DFT results

Calculations on Nb substituting for Ta in MgTaNi2 (P4/mmm) (1 in 8) with vdW-DF (remark: doubtful: it includes the strain energy of another functional's geometry) yield a substitution energy E_sub of 0.18 eV.
With r2SCAN+SOC, we obtain for a (10-10)-oriented Mg3Sc3Pd2Au surface (P-62m) (12.4 Å slab) a work function Φ of 3.50 eV.
Calculations on the (010) surface of CdZnO2 (Pna21) (3.4 Å film) with HLE16 yield an E_vac − E_VBM of 7.48 eV.
Calculations on an Al substitutional on Cd in Cs3CdBr5 (I4/mcm) (1-in-4 replacement) with WC (remark: doubtful) yield a net spin magnetization integrated over the cell of 0.500 μB and a largest single-site spin moment (m_max) of 0.216 μB.
With GGA-PBEsol, we obtain for a (11-20)-oriented KNaCd2Sb2 surface (P-3m1) (4.8 Å slab) a calculated minimum direct band gap of 0.898 eV.
With r²SCAN, we obtain for Ca3Ta3WN7Cl (Cm) (middle pair) (remark: doubtful: the cells may differ in a second way, such as a distortion that only some of them made, so their differences needn't come from the stated change) a pairwise interaction energy ΔE_int (positive = repulsive) of -3.396 eV.
With r²SCAN, we obtain for Ni3Pt5Si4 (I-42m) a calculated bandgap energy of 0.00 eV.
Calculations on a S substitutional on O (3-fold site) in CaH2PbO2Br2 (Cm) (1-in-8 replacement) with r²SCAN yield a substitution energy E_sub of 2.98 eV.
Calculations on a P substitutional on N (next to 1 Ga, 2 Ge and 1 Zn) in Zn3Ga2Ge3N8 (P-4) (1-in-16 replacement) with r²SCAN yield a lattice parameter a of 4.597 Å, a lattice parameter c of 8.954 Å, an average nearest-neighbor distance at the 4-coordinate dopant site of 2.211 Å and an atomic volume change ΔΩ/Ω0 of 4.014 %.
With r2SCAN+D3(BJ), we obtain for an isolated sheet of La2SnI2 (P-3m1) (layer count 1) a formation energy from the elements of -1.53 eV/atom.
Calculations on a (11-20)-oriented InGa3P3As surface (R3m) (9.9 Å slab) with HSE yield an E_vac − E_CBM of 4.02 eV.
Calculations on a neutral P-on-Ga antisite (site 1 of 5) in Ga5AlNP5 (Pm) (24-site supercell, all Δμ = 0 relative to the elemental phases) with r2SCAN+D4 (remark: doubtful: it includes the strain energy of another functional's geometry) yield an energy of formation of 2.79 eV.
Calculations on Pd8Al2Sb (C2/m) with r2SCAN+SOC (remark: doubtful: it includes the strain energy of another functional's geometry) yield a formation energy from the elements of -0.59 eV/atom.
With GGA-PBEsol, we obtain for Cu3Sc2AlSiSe8 (P-4) a mean atomic volume of 23.3 Å³/atom.
Calculations on BaSrNCl (R3m) with optB88-vdW (remark: doubtful: it includes the strain energy of another functional's geometry) yield a formation energy from the elements of -1.65 eV/atom.
With PET-MAD-S 1.6 (machine-learned potential), we obtain for a neutral Zn vacancy in La5Pd5Zn2 (C2/m) (36-atom cell, from the pure elements) an energy of formation of 0.77 eV.
Calculations on a neutral Ru vacancy (14-fold site) in Ru3CuAl4 (Pmmm) (32-atom cell) with r2SCAN+SOC yield a density of states within about 0.4 eV of the Fermi energy of 0.324 states/eV per atom.
Calculations on a (11-20)-oriented Hf2ZrC2N surface (P-3m1) (4.9 Å slab) with HSE yield a calculated bandgap energy of 0.00 eV.
With r²SCAN, we obtain for Pb substituting for Sc in Y2Sc2GaN5 (R-3m) (1 in 6) a lattice parameter a of 3.308 Å, a lattice parameter c of 39.90 Å, an average nearest-neighbor distance at the 6-coordinate dopant site of 2.455 Å and an atomic volume change ΔΩ/Ω0 of 2.801 %.
With GGA-PBEsol, we obtain for YZn4Ga (Cmmm) a density of states within about 0.4 eV of the Fermi energy of 0.294 states/eV per atom.
Calculations on P substituting for Sb in Sc2SbBi (P63/mmc) (25% P) with GGA-PBEsol yield a density of states within about 0.4 eV of the Fermi energy of 0.339 states/eV per atom.
With r²SCAN, we obtain for a Ga substitutional on Al in Hf2PtAl2 (P4/mbm) (1-in-16 replacement) a density of states within about 0.4 eV of the Fermi energy of 0.355 states/eV per atom.
Calculations on a neutral Sn vacancy in SnGe14C (P3m1) (64-atom cell, from the pure elements) with GAM (remark: doubtful: it includes the strain energy of another functional's geometry) yield an energy of formation of 0.15 eV.
Calculations on a (100)-oriented Ti5MoCu2 surface (I4/mmm) (11.1 Å slab) with DFT-LDA yield a work function Φ of 4.32 eV.